Computed values

hexagonal YMg<sub>2</sub>Cu<sub>3</sub> (space group P6<sub>3</sub>/mmc, #194) was studied in r2SCAN, where its absorption cross section per particle volume (C<sub>abs</sub>/V) for a small sphere immersed in water, 400 to 700 nm equals 24 μm²/μm³ and its absorption cross section per particle volume (C<sub>abs</sub>/V) for a small sphere immersed in water, 700 to 1350 nm equals 3.9 μm²/μm³.
Within r2SCAN, MoPt3 (space group I4/mmm) is found to have an absorption cross section per particle volume (C<sub>abs</sub>/V) for a small sphere immersed in water, 400 to 700 nm of 6.8 μm²/μm³ and an absorption cross section per particle volume (C<sub>abs</sub>/V) for a small sphere immersed in water, 700 to 1350 nm of 2.9 μm²/μm³.
Within r2SCAN, cubic LuCu<sub>6</sub>O<sub>8</sub> (space group Fm-3m, #225) is found to have an absorption cross section per particle volume (C<sub>abs</sub>/V) for a small sphere immersed in water, 400 to 700 nm of 17 μm²/μm³ and an absorption cross section per particle volume (C<sub>abs</sub>/V) for a small sphere immersed in water, 700 to 1350 nm of 10 μm²/μm³.
monoclinic Ag<sub>2</sub>Au<sub>3</sub>Zn<sub>4</sub> (space group C2/m, #12) was studied in r2SCAN, where its absorption cross section per particle volume (C<sub>abs</sub>/V) for a small sphere immersed in water, 400 to 700 nm equals 23 μm²/μm³ and its absorption cross section per particle volume (C<sub>abs</sub>/V) for a small sphere immersed in water, 700 to 1350 nm equals 0.89 μm²/μm³.
Within r2SCAN, hexagonal Sc<sub>3</sub>Ru<sub>3</sub>Ge<sub>2</sub>Si (space group P-62m, #189) is found to have an absorption cross section per particle volume (C<sub>abs</sub>/V) for a small sphere immersed in water, 400 to 700 nm of 11 μm²/μm³ and an absorption cross section per particle volume (C<sub>abs</sub>/V) for a small sphere immersed in water, 700 to 1350 nm of 2.4 μm²/μm³.
Within r2SCAN, orthorhombic Y<sub>3</sub>Pd<sub>4</sub>P<sub>4</sub> (space group Immm, #71) is found to have an absorption cross section per particle volume (C<sub>abs</sub>/V) for a small sphere immersed in water, 400 to 700 nm of 13 μm²/μm³ and an absorption cross section per particle volume (C<sub>abs</sub>/V) for a small sphere immersed in water, 700 to 1350 nm of 7.4 μm²/μm³.
Ti3Pd2Pt3 (space group Immm) was studied in r2SCAN, where its absorption cross section per particle volume (C<sub>abs</sub>/V) for a small sphere immersed in water, 400 to 700 nm equals 9.1 μm²/μm³ and its absorption cross section per particle volume (C<sub>abs</sub>/V) for a small sphere immersed in water, 700 to 1350 nm equals 4.2 μm²/μm³.
MgPt2Ag (space group P4/mmm) was studied in r2SCAN, where its absorption cross section per particle volume (C<sub>abs</sub>/V) for a small sphere immersed in water, 400 to 700 nm equals 19 μm²/μm³ and its absorption cross section per particle volume (C<sub>abs</sub>/V) for a small sphere immersed in water, 700 to 1350 nm equals 5.2 μm²/μm³.